CSe2 [Pa-3], at 0.5 GPa | HSE06 | calculated band gap 3.1 eV
TiCoGe [P-62m], +0.8% uniaxial strain along [0001] | PBEsol | mean transverse strain -0.281 %